First-principles data

LuRu5 in P6/mmm was studied in DFT-PBE, where its V/N equals 16.7 A^3/atom.
SrBaRu2O6 in Fm-3m (at 4 GPa) was studied in MACE-MPA-0 (machine-learned potential), where its V/N equals 12.7 A^3/atom.